{"formula": "CN₄Si₂", "sg": "Aea2, #41", "case": "As interstitial defect (Asᵢ)", "xc": "DD-RSH-CAM", "distance between As and its nearest neighbor N in the +3 charge state [Å]": 1.94, "distance between As and its nearest neighbor N in the +2 charge state [Å]": 1.96, "distance between As and its nearest neighbor N in the +1 charge state [Å]": 1.87, "distance between As and its nearest neighbor C in the 0 charge state [Å]": 1.88, "distance between As and its nearest neighbor C in the -1 charge state [Å]": 1.92, "distance between As and its nearest neighbor C in the -2 charge state [Å]": 1.95}
{"formula": "wurtzite GaN", "sg": "P6₃mc, #186", "case": "As interstitial defect (Asᵢ)", "xc": "DD-RSH-CAM", "distance between As and its nearest neighbor N in the +3 charge state [Å]": 1.78, "distance between As and its nearest neighbor N in the +1 charge state [Å]": 1.85, "distance between As and its nearest neighbor N in the 0 charge state [Å]": 1.76, "distance between As and its nearest neighbor N in the -1 charge state [Å]": 1.83}
{"formula": "Al₃N₄Y", "sg": "Cm, #8", "case": "As-for-N substitution (As_N), ordered alloy, Wyckoff position 2a, coordinated by 4 Al at an average distance of 2.02 Å", "xc": "HSE06", "distance between As and its nearest neighbor N in the +4 charge state [Å]": 2.00, "distance of the As atom from the lattice site, charge +4 [Å]": 1.26, "distance between As and its nearest neighbor N in the +3 charge state [Å]": 1.81, "distance of the As atom from the lattice site, charge +3 [Å]": 0.24, "distance between As and its nearest neighbor N in the +2 charge state [Å]": 1.89, "distance of the As atom from the lattice site, charge +2 [Å]": 0.15}
{"formula": "ordered In₀.₁₂₅Al₀.₈₇₅N", "sg": "Cm, #8", "case": "As interstitial defect (Asᵢ), chemically ordered alloy", "xc": "r²SCAN", "distance between As and its nearest neighbor N in the +3 charge state [Å]": 1.89, "distance between As and its nearest neighbor N in the +1 charge state [Å]": 1.74, "distance between As and its nearest neighbor N in the 0 charge state [Å]": 1.80, "distance between As and its nearest neighbor N in the -1 charge state [Å]": 1.87}
{"formula": "alpha-N₄Si₃", "sg": "P31c, #159", "case": "As-for-N substitution (As_N), Wyckoff position 6c, coordinated by 3 Si at an average distance of 1.73 Å", "xc": "DD-RSH-CAM", "remark": "this charge state isn't settled", "distance between As and its nearest neighbor N in the +4 charge state [Å]": 2.14, "distance of the As atom from the lattice site, charge +4 [Å]": 1.93, "distance between As and its nearest neighbor N in the +2 charge state [Å]": 2.08, "distance of the As atom from the lattice site, charge +2 [Å]": 1.04, "distance between As and its nearest neighbor Si in the +1 charge state [Å]": 2.17, "distance of the As atom from the lattice site, charge +1 [Å]": 0.60}
{"formula": "hexagonal BN", "case": "As-for-B substitution (As_B)", "xc": "HSE06", "distance between As and its nearest neighbor N in the +2 charge state [Å]": 1.71, "distance of the As atom from the lattice site, charge +2 [Å]": 0.84, "distance between As and its nearest neighbor N in the +1 charge state [Å]": 1.74, "distance of the As atom from the lattice site, charge +1 [Å]": 0.72, "distance between As and its nearest neighbor N in the 0 charge state [Å]": 1.81, "distance of the As atom from the lattice site, charge 0 [Å]": 0.74}
{"formula": "sinoite (N₂OSi₂)", "case": "As-for-N substitution (As_N)", "xc": "r²SCAN", "distance between As and its nearest neighbor N in the +2 charge state [Å]": 2.22, "distance of the As atom from the lattice site, charge +2 [Å]": 1.42, "distance between As and its nearest neighbor Si in the +1 charge state [Å]": 2.20, "distance of the As atom from the lattice site, charge +1 [Å]": 0.90, "distance between As and its nearest neighbor Si in the 0 charge state [Å]": 2.19, "distance of the As atom from the lattice site, charge 0 [Å]": 1.08}